First-principles data

Ge₃Mn₁₀Sn₃ in #189, double counting: fixed, kelvin: 600; r²SCAN+DMFT at 600 K with a fixed double counting, paramagnetic; DMFT-calculated electronic gap of the paramagnet: 0.0 eV; largest PM-state long-lived site magnetic moment along one axis calculated with DMFT: 3.46 μB; largest DMFT instantaneous local moment m_inst along the spin quantisation axis: 3.63 μB
IrMn₂ in #63, double counting: fixed, kelvin: 600; r²SCAN+DMFT at 600 K with a fixed double counting, paramagnetic; DMFT-calculated electronic gap of the paramagnet: 0.0 eV; largest DMFT instantaneous local moment m_inst along the spin quantisation axis: 3.30 μB
cubic O₃SrV in #221, double counting: following, kelvin: 600; r²SCAN+DMFT at 600 K, paramagnetic; DMFT-calculated electronic gap of the paramagnet: 0.0 eV
half-Heusler AsMnNi, double counting: fixed, kelvin: 600; r²SCAN+DMFT at 600 K with a fixed double counting, paramagnetic; DMFT-calculated electronic gap of the paramagnet: 0.0 eV; largest PM-state long-lived site magnetic moment along one axis calculated with DMFT: 3.71 μB; largest DMFT instantaneous local moment m_inst along the spin quantisation axis: 3.85 μB
AsTe₃V₃ in #176, double counting: following, kelvin: 600; r²SCAN+DMFT at 600 K, paramagnetic; DMFT-calculated electronic gap of the paramagnet: 0.0 eV
Mn4Ni15Ga in P4/mmm, double counting: fixed, kelvin: 600; r²SCAN+DMFT at 600 K with a fixed double counting, paramagnetic; DMFT-calculated electronic gap of the paramagnet: 0.0 eV; largest PM-state long-lived site magnetic moment along one axis calculated with DMFT: 3.33 μB; largest DMFT instantaneous local moment m_inst along the spin quantisation axis: 3.54 μB
Mn2VGe in Fm-3m, double counting: fixed, kelvin: 600; r²SCAN+DMFT at 600 K with a fixed double counting, paramagnetic; DMFT-calculated electronic gap of the paramagnet: 0.0 eV; largest PM-state long-lived site magnetic moment along one axis calculated with DMFT: 0.68 μB; largest DMFT instantaneous local moment m_inst along the spin quantisation axis: 2.11 μB
Co₂PdPt₃ in #123, double counting: fixed, kelvin: 600; r²SCAN+DMFT at 600 K with a fixed double counting, paramagnetic; DMFT-calculated electronic gap of the paramagnet: 0.0 eV; largest PM-state long-lived site magnetic moment along one axis calculated with DMFT: 1.19 μB; largest DMFT instantaneous local moment m_inst along the spin quantisation axis: 1.75 μB
O₄Ti₂V in #12, double counting: following, kelvin: 600; r²SCAN+DMFT at 600 K, paramagnetic; DMFT-calculated electronic gap of the paramagnet: 0.0 eV; largest PM-state long-lived site magnetic moment along one axis calculated with DMFT: 2.76 μB; largest DMFT instantaneous local moment m_inst along the spin quantisation axis: 2.90 μB
NiWO4 in P2/c, double counting: following, kelvin: 600; r²SCAN+DMFT at 600 K, paramagnetic; DMFT-calculated electronic gap of the paramagnet: 3.6 eV; largest PM-state long-lived site magnetic moment along one axis calculated with DMFT: 1.85 μB; largest DMFT instantaneous local moment m_inst along the spin quantisation axis: 1.89 μB; vs measured: NiWO4 (wolframite, P2/c): band gap 2.97 eV
Rh₂SnV in #139, double counting: fixed, kelvin: 600; r²SCAN+DMFT at 600 K with a fixed double counting, paramagnetic; DMFT-calculated electronic gap of the paramagnet: 0.0 eV; largest PM-state long-lived site magnetic moment along one axis calculated with DMFT: 1.14 μB
CaCoO3 in Cmcm, u: 10.0, double counting: following, kelvin: 600; r²SCAN+DMFT at 600 K with U = 10 eV, paramagnetic; DMFT-calculated electronic gap of the paramagnet: 0.0 eV
Fe₁₄InSi in #123, double counting: fixed, kelvin: 600; r²SCAN+DMFT at 600 K with a fixed double counting, paramagnetic; DMFT-calculated electronic gap of the paramagnet: 0.0 eV
AlCo₂Mn in #225, double counting: fixed, kelvin: 600; r²SCAN+DMFT at 600 K with a fixed double counting, paramagnetic; DMFT-calculated electronic gap of the paramagnet: 0.0 eV; largest PM-state long-lived site magnetic moment along one axis calculated with DMFT: 3.18 μB; largest DMFT instantaneous local moment m_inst along the spin quantisation axis: 3.41 μB
Fe₄Pt in #87, double counting: fixed, kelvin: 600; r²SCAN+DMFT at 600 K with a fixed double counting, paramagnetic; DMFT-calculated electronic gap of the paramagnet: 0.0 eV
CoFeSi in #62, double counting: fixed, kelvin: 600; r²SCAN+DMFT at 600 K with a fixed double counting, paramagnetic; DMFT-calculated electronic gap of the paramagnet: 0.0 eV; largest PM-state long-lived site magnetic moment along one axis calculated with DMFT: 0.77 μB; largest DMFT instantaneous local moment m_inst along the spin quantisation axis: 1.84 μB
VO in Pmmn, double counting: following, kelvin: 600; r²SCAN+DMFT at 600 K, paramagnetic; DMFT-calculated electronic gap of the paramagnet: 2.5 eV; largest PM-state long-lived site magnetic moment along one axis calculated with DMFT: 2.86 μB; largest DMFT instantaneous local moment m_inst along the spin quantisation axis: 2.94 μB
MnFe2Co3 in P4/mmm, double counting: fixed, kelvin: 600; r²SCAN+DMFT at 600 K with a fixed double counting, paramagnetic; DMFT-calculated electronic gap of the paramagnet: 0.0 eV; largest PM-state long-lived site magnetic moment along one axis calculated with DMFT: 3.26 μB; largest DMFT instantaneous local moment m_inst along the spin quantisation axis: 3.49 μB
L12 MnPt3 in Pm-3m, double counting: fixed, kelvin: 600; r²SCAN+DMFT at 600 K with a fixed double counting, paramagnetic; DMFT-calculated electronic gap of the paramagnet: 0.0 eV; largest PM-state long-lived site magnetic moment along one axis calculated with DMFT: 3.91 μB; largest DMFT instantaneous local moment m_inst along the spin quantisation axis: 4.03 μB
NbMn2 in P63/mmc, double counting: fixed, kelvin: 300; r²SCAN+DMFT at 300 K with a fixed double counting, paramagnetic; DMFT-calculated electronic gap of the paramagnet: 0.0 eV; largest PM-state long-lived site magnetic moment along one axis calculated with DMFT: 0.72 μB; largest DMFT instantaneous local moment m_inst along the spin quantisation axis: 2.25 μB
GaNi₉Sr₂ in #65, double counting: fixed, kelvin: 600; r²SCAN+DMFT at 600 K with a fixed double counting, paramagnetic; DMFT-calculated electronic gap of the paramagnet: 0.0 eV
Ca5Ir3O12 in P-62m, j: 0.2, double counting: following, bands: r2scan, kelvin: 600; r²SCAN+DMFT at 600 K with J = 0.2 eV, paramagnetic; DMFT-calculated electronic gap of the paramagnet: 0.0 eV; largest PM-state long-lived site magnetic moment along one axis calculated with DMFT: 0.48 μB; largest DMFT instantaneous local moment m_inst along the spin quantisation axis: 1.43 μB
AlFe₁₄V in #65, double counting: fixed, kelvin: 600; r²SCAN+DMFT at 600 K with a fixed double counting, paramagnetic; DMFT-calculated electronic gap of the paramagnet: 0.0 eV; largest PM-state long-lived site magnetic moment along one axis calculated with DMFT: 2.05 μB
Fe₇Ir in #229, double counting: fixed, kelvin: 600; r²SCAN+DMFT at 600 K with a fixed double counting, paramagnetic; DMFT-calculated electronic gap of the paramagnet: 0.0 eV
GeMn₆Si in #123, double counting: fixed, kelvin: 600; r²SCAN+DMFT at 600 K with a fixed double counting, paramagnetic; DMFT-calculated electronic gap of the paramagnet: 0.0 eV; largest DMFT instantaneous local moment m_inst along the spin quantisation axis: 2.76 μB
Co₅Ga in #12, double counting: fixed, kelvin: 300; r²SCAN+DMFT at 300 K with a fixed double counting, paramagnetic; DMFT-calculated electronic gap of the paramagnet: 0.0 eV; largest PM-state long-lived site magnetic moment along one axis calculated with DMFT: 0.38 μB; largest DMFT instantaneous local moment m_inst along the spin quantisation axis: 1.53 μB
GeMn₅ in #65, double counting: fixed, kelvin: 600; r²SCAN+DMFT at 600 K with a fixed double counting, paramagnetic; DMFT-calculated electronic gap of the paramagnet: 0.0 eV; largest DMFT instantaneous local moment m_inst along the spin quantisation axis: 3.43 μB
D019 Co₃Pt, double counting: fixed, kelvin: 600; r²SCAN+DMFT at 600 K with a fixed double counting, paramagnetic; DMFT-calculated electronic gap of the paramagnet: 0.0 eV
B₃Co₁₀Mn in #225, double counting: fixed, kelvin: 600; r²SCAN+DMFT at 600 K with a fixed double counting, paramagnetic; DMFT-calculated electronic gap of the paramagnet: 0.0 eV; largest PM-state long-lived site magnetic moment along one axis calculated with DMFT: 3.21 μB; largest DMFT instantaneous local moment m_inst along the spin quantisation axis: 3.47 μB
Ir₃O₈Sr₂ in #12, double counting: following, kelvin: 600; r²SCAN+DMFT at 600 K, paramagnetic; DMFT-calculated electronic gap of the paramagnet: 0.0 eV
Au₄V in #87, double counting: fixed, kelvin: 600; r²SCAN+DMFT at 600 K with a fixed double counting, paramagnetic; DMFT-calculated electronic gap of the paramagnet: 0.0 eV; largest PM-state long-lived site magnetic moment along one axis calculated with DMFT: 2.56 μB; largest DMFT instantaneous local moment m_inst along the spin quantisation axis: 2.94 μB
VGe2 in P6222, double counting: fixed, kelvin: 600; r²SCAN+DMFT at 600 K with a fixed double counting, paramagnetic; DMFT-calculated electronic gap of the paramagnet: 0.0 eV; DFT+DMFT mass enhancement factor: 1.28